With DFT (LDA), we obtain for VAu<sub>3</sub> [Pm-3m] a net magnetic moment of 0.8 μB per atom. With DFT-HSE06, we obtain for Ti<sub>2</sub>MoSe<sub>2</sub>Te<sub>4</sub> [P3m1] (using the W<sub>2</sub>MoSe<sub>2</sub>Te<sub>4</sub> cell parameters) a computed band gap of 0.0 eV. With MACE-MPA-0 (machine-learned potential), we obtain for HfZrRuCo [F-43m] a bulk modulus of 158 GPa. Calculations on CdGa<sub>4</sub>Sb<sub>4</sub>Se [R3m] with PET-MAD-S 1.6 (machine-learned potential) yield an elastic constant C44 of 22.79 GPa, a Poisson's ratio (Hill average) of 0.271, a longitudinal speed of sound in a polycrystal of 3.873 km/s, a transverse speed of sound in a polycrystal of 2.171 km/s and an elastic Debye temperature of 234.3 K. With vdW-DF3-opt1, we obtain for SrAuSn<sub>2</sub> [Cmcm] (-1% axial strain in the [100] direction) a density of states within about 0.2 eV of the Fermi level of 0.366 states/eV per atom. With DFT (LDA), we obtain for FePd<sub>3</sub>B<sub>4</sub> [Pmm2] a density of states within about 0.2 eV of the Fermi level of 0.426 states/eV per atom, a spin polarisation near the Fermi level of -9.71 % and a largest spin moment on one atom of 0.660 μB. Calculations on Ta<sub>4</sub>Ti<sub>5</sub> [I4/mmm] with DFT-HSE06 yield a computed band gap of 0.0 eV. Calculations on C4H6N4O3Se2 [P-1] (-2.4% biaxial strain in the (100) plane) with r²SCAN+D3(BJ) (remark: doubtful) yield a mean electron effective mass of 4.12 electron masses. With MACE-MPA-0 (machine-learned potential), we obtain for Ti<sub>6</sub>In<sub>2</sub>O [Fm-3m] (remark: without LO-TO splitting) a highest zone-center phonon frequency of 381 cm⁻¹. Calculations on RhGe<sub>2</sub> [Fm-3m] with DFT-r2SCAN yield an elastic constant C44 of 21.83 GPa, a Poisson's ratio (Hill average) of 0.436 and a longitudinal speed of sound in a polycrystal of 4.511 km/s. Calculations on MnTeS<sub>2</sub> [R-3m] with PBEsol+SOC yield a net magnetic moment of 0.5 μB per atom. With DFT-PBEsol, we obtain for CeGa [Cmcm] (-2% biaxial strain in the (001) plane) a volume of 23 Å³ per atom. Calculations on delta-tantalum mononitride with DFT-HSE06 yield a density of states within about 0.2 eV of the Fermi level of 0.318 states/eV per atom, a mean Fermi velocity of 11.58 10⁵ m/s, a shear modulus (Hill average) of 131.7 GPa, a Young's modulus (Hill average) of 353.0 GPa, an elastic constant C11 of 796.4 GPa and an elastic constant C12 of 153.0 GPa. When TaN (hexagonal) is measured, the Young's modulus is 590 GPa. Calculations on Hf2MnPt9 [P4/mmm] with DFT-PBEsol yield a formation energy of -0.8 eV per atom. With PBEsol+D3(BJ), we obtain for silicon(IV) sulfide (SiS<sub>2</sub>) [C2/m] a computed band gap of 0.9 eV. Calculations on MoIr<sub>3</sub>Al<sub>2</sub> [P4/mmm] with PET-MAD-S 1.6 (machine-learned potential) yield a bulk modulus of 224 GPa. With DFT-PBEsol, we obtain for CoCu [Pm-3m] a volume of 11 Å³ per atom. With rVV10, we obtain for C<sub>2</sub>H<sub>6</sub>Cu [P2<sub>1</sub>/c] a formation energy of 0.1 eV per atom. With MACE-MPA-0 (machine-learned potential), we obtain for Cd<sub>2</sub>ZnSe<sub>3</sub> [P3m1] a shear modulus (Hill average) of 15.07 GPa, a Young's modulus (Hill average) of 40.53 GPa, an elastic constant C11 of 67.22 GPa, an elastic constant C12 of 32.12 GPa, an elastic constant C13 of 28.40 GPa and an elastic constant C33 of 80.00 GPa. With rVV10, we obtain for ZrSnPtSe6 [P3m1] an elastic constant C33 of 38.35 GPa, an elastic constant C44 of 11.15 GPa and a Poisson's ratio (Hill average) of 0.277. Calculations on C<sub>5</sub>H<sub>12</sub>S<sub>4</sub> [I-4] with rVV10 yield a formation energy of -0.1 eV per atom. With rMS-RPBEl, we obtain for Hf2TaCo9 [R-3m] (+0.75% biaxial strain in the (0001) plane) a computed band gap of 0.0 eV. With DFT-r2SCAN, we obtain for disilver trioxide (Ag<sub>2</sub>O<sub>3</sub>) [Fdd2] ((100) in-plane biaxial strain of -2%) a longest distance from Ag to its first shell of neighbours of 2.047 Å and a strain normal to the (100) plane of 1.556 %. With DFT-PBEsol, we obtain for ZnAuSb [P6<sub>3</sub>mc] ((0001) in-plane biaxial strain of -3%) a lattice constant a of 4.183 Å, a lattice constant c of 8.248 Å, a density of 10.21 g/cm³, a mean distance to the nearest neighbour of 2.676 Å, a shortest distance from Zn to its first shell of neighbours of 2.630 Å and a longest distance from Zn to its first shell of neighbours of 2.630 Å. Calculations on Cr<sub>3</sub>Au<sub>5</sub> [Cmmm] ((001) in-plane biaxial strain of -1.5%) with DFT-PBEsol (remark: not the ground state) yield a computed band gap of 0.0 eV. With DFT-PBEsol, we obtain for CaNb2S6 [C2/m] a bulk modulus of 43 GPa. With BEEF-vdW, we obtain for CdLi<sub>5</sub> [P-62m] a formation energy of -0.1 eV per atom. Calculations on HfNbPtS<sub>6</sub> [P3m1] with rev-vdW-DF2 yield a volume of 20 Å³ per atom. With MACE-MPA-0 (machine-learned potential), we obtain for HfTa3Zn8 [P3m1] a formation energy of -0.1 eV per atom. Calculations on RuIn<sub>3</sub> [P4<sub>2</sub>/mnm] with DFT-HSE06 yield a computed smallest direct gap of 1.134 eV. With PBEsol+U, we obtain for RbNiO<sub>6</sub>I [P312] (external pressure of 1.5 GPa) (remark: doubtful) a hole mass (harmonic mean over directions) of 4.479 m_e. Calculations on TaPd<sub>6</sub>Zn [P4/mmm] with r²SCAN+SOC yield a formation energy of -0.5 eV per atom.